We ran DFT-r2SCAN on an arsenic interstitial defect in diamond cubic elemental silicon (in its lowest form at each charge) and found that its (+/0) defect level above the top of the valence band is 0.14 eV, its pressure coefficient of ε(+1/0) − EV is -24 meV/GPa and its d(EC − ET)/dp, +1/0 level is 6 meV/GPa.
When the Mo_S–V_S complex with the vacancy across the layer in free-standing monolayer 2H-MoS2 is calculated with DFT-HSE06 (remark: such values missed their lab check), the (+/0) defect level above the top of the valence band is 0.52 eV, the (+/0) defect level below the bottom of the conduction band is 1.71 eV, the vacuum-referenced (+1/0) charge transition level is -5.86 eV, the (0/-) defect level above the top of the valence band is 1.84 eV, the (0/-) defect level below the bottom of the conduction band is 0.38 eV and the vacuum-referenced (0/-1) charge transition level is -4.53 eV.